First-principles data

zinc-blende GaAs in F-43m, O on As's site, charge 0, spin 1/2, about C3v symmetry, nucleus: As with 4 Ga at 2.45 to 2.46 Å, 10.08 Å from the atom with the most spin, mean of 3 alike
functional: PBEsol on HSE06 geometries
remark: this charge is never the stable one; the sign means little, as η is near 1
quadrupole coupling constant e²qQ/h of ⁷⁵As: -2.59 MHz

low quartz (silica), B at the Si position next to As at the Si position, charge -1, spin 1/2, about C1 symmetry, nucleus: As with 4 O at 1.75 to 1.89 Å, part of the defect and with the most spin
functional: HSE06
remark: this charge is never the stable one
quadrupole coupling constant e²qQ/h of ⁷⁵As: 82.6 MHz
ηQ: 0.68
atomic spin population (Voronoi partitioning): 0.369 electrons
net s-electron spin within the atom's projector augmented-wave sphere: 0.150 electrons
Np↑ − Np↓ in the atom's PAW sphere: 0.080 electrons
d contribution to the site's PAW-sphere spin magnetisation: 0.019 electrons